DFT results

Within HSE06, monoclinic CdMgSn₂Pb₂Se₆ (space group C2, no. 5) is found to have an excess enthalpy over a mechanical mixture of Imm2 PbSnCdSe₃ and Imm2 PbSnMgSe₃ of -0.671 meV/atom.